formula, symmetry, system, method, remark, result, experiment
YRuGa5, P4/mmm, -, DFT-r2SCAN, -, DOS within ~0.4 eV of EF 0.319 states/eV per atom, -
Ba2NiSbO6, Fm-3m, -, DFT-r2SCAN, -, cell length a 8.022 Å, -
rhombohedral Cd7HgS7Se, R3m, "Va_S⁰ center (site 3 of 7), 48-atom cell, chemical potentials of the pure elements", DFT (LDA), doubtful: it includes the strain energy of another functional's geometry, E_f 3.13 eV, -
orthorhombic V5Ge, Cmmm, "(010) facet, thickness t = 12.2 Å", HSEsol+SOC, doubtful: it includes the strain energy of another functional's geometry, surface formation energy 3.48 J m⁻², -
trigonal IrRhPd, P-3m1, "(10-10) facet, thickness t = 4.7 Å", HSE03, -, electron work function 5.14 eV, -
monoclinic In4TaNb3O16, C2, -, DFT (LDA), doubtful: it includes the strain energy of another functional's geometry, formation enthalpy -2.64 eV/atom, -
M-type LuTaO4, C2/c, "Cr_Lu center, substituted fraction x = 1/4", r2SCAN+rVV10, -, net spin magnetic moment per cell 3 μ_B; maximum spin magnetic moment on a single atom 2.574 μ_B, -
YbOBr, P4/nmm, "I substituting for Br, 1 in 8", HSE06+D3(BJ), doubtful: it includes the strain energy of another functional's geometry, energy of substitution 0.46 eV, -
monoclinic Sr2Pd3AuSnGe3, Cm, -, DFT-r2SCAN, -, volume per atom 21.0 A^3/atom, -
orthorhombic Y6RhZn5, Cmmm, -, DFT-PBEsol, -, frequency of the lowest Γ-point optical mode (negative values denote imaginary frequencies) 52.32 cm-1, -
K2S2O5, P21/m, "(010) surface, 9.2 Å film", HISS, -, electron affinity (EA) 1.83 eV, -
monoclinic Ca2FePbO6, P21/c, -, DFT-r2SCAN, not the ground state, maximum spin magnetic moment on a single atom 3.249 μ_B, -
monoclinic Sc6AlN7, C2/m, "(001) facet, thickness t = 13.8 Å", r2SCAN+D3(BJ), -, electron affinity (EA) 2.94 eV, -
rhombohedral MnNiF6, R-3, "(11-20) facet, thickness t = 4.9 Å", DFT-PBEsol, -, maximum spin magnetic moment on a single atom 2.857 μ_B, -
hexagonal AlB2, P6/mmm, "(11-20) facet, thickness t = 9.0 Å", r2SCAN+D3(BJ), -, calculated band gap 0.00 eV, -
rhombohedral BaMgAgGa, R3m, "Va_Ag⁰ center, 32 atoms/cell", DFT-r2SCAN, -, DOS within ~0.4 eV of EF 0.582 states/eV per atom, -
HgCoC4N4Se4, I-4, "B substituting for C, 12.5% B", DFT-r2SCAN, -, net spin magnetic moment per cell 7 μ_B; maximum spin magnetic moment on a single atom 2.624 μ_B, -
rhombohedral MgPb3S4, R-3m, "(11-20) facet, thickness t = 8.1 Å", DFT-HSE06, -, avg. NN distance rNN 2.618 Å; slab thickness d between the centres of the outermost atoms 6.712 Å; separation of the closest pair of atoms 2.459 Å, -
tetragonal ScPd2Cu, I4/mmm, "(100) facet, thickness t = 10.1 Å", r2SCAN+SOC, -, DOS within ~0.2 eV of EF 0.412 states/eV per atom, -
monoclinic Ba4Mo2SO7, C2/m, -, PET-MAD-S 1.6 (machine-learned potential), -, modulus of rigidity (Hill average) 47.25 GPa; Young's modulus (Voigt–Reuss–Hill average) 124.0 GPa; ω_max(Γ) of the simulation cell 624.2 cm-1; formation energy referenced to the I4/mmm phases of Ba2MoO4 and Ba2MoS4 129.0 meV atom⁻¹; VRH Poisson's ratio 0.313; isotropic aggregate VP 5.264 km/s, -
ZrP2O6F2, P-3, "neutral F vacancy, 33-atom cell", HSE06+D3(BJ), -, calculated widest DOS gap near the Fermi level EF 3.288 eV; calculated energy of the lowest unoccupied state relative to the highest occupied state 3.288 eV; maximum spin magnetic moment on a single atom 0.290 μ_B, -
tetragonal La2IrNi4Sb3, P-4m2, -, DFT (LDA), -, DOS within ~0.4 eV of EF 0.915 states/eV per atom, -
monoclinic In5Al2Sb7, Cm, -, r2SCANh, -, calculated widest DOS gap near the Fermi level EF 0.882 eV; calculated energy of the lowest unoccupied state relative to the highest occupied state 0.882 eV, -
cubic TaRhCu4, F-43m, -, DFT-r2SCAN, -, volume per atom 12.6 A^3/atom, -
tetragonal Ca4In2Ga2PN3, I4mm, -, DFT-HSE06, -, calculated band gap 0.00 eV, -
hexagonal Zr4InSiC2, P-6m2, "(11-20) facet, thickness t = 8.3 Å", DFT-HSE06, doubtful: it includes the strain energy of another functional's geometry, surface formation energy 2.06 J m⁻², -
hexagonal Mg6Y2Zr, P6/mmm, "Zr_Y⁰ center, 27 atoms/cell", DFT (LDA), -, DOS within ~0.4 eV of EF 0.817 states/eV per atom, -
zinc-blende MnTe, -, -, DFT-HSE06, -, VRH Poisson's ratio 0.358; isotropic aggregate VP 3.547 km/s; polycrystalline shear wave velocity 1.669 km/s; ΘD (elastic) 174.2 K, "MnTe (hexagonal, P63/mmc): longitudinal speed of sound = 3.42 km/s (82 K, in 40 kOe magnetic field), transverse speed of sound = 1.73 km/s (321 K, in 40 kOe magnetic field), Debye temperature = 160 K"
NbTeBr3, P2/c, "As substituting for Te, 1 in 8", rVV10, -, energy of substitution 0.59 eV, -
PbZnTe2, R3m, "sheet, 1 layer", r2SCAN+D3(BJ), -, cleaving energy 0.26 J m⁻², -
orthorhombic Zr4Sn, Imma, -, DFT-r2SCAN, -, DOS within ~0.4 eV of EF 1.067 states/eV per atom, -
tetragonal RbNa2NiO2, I4/mmm, "(100) facet, thickness t = 9.3 Å", r2SCAN+rVV10, -, valence band maximum below the vacuum level 2.04 eV, -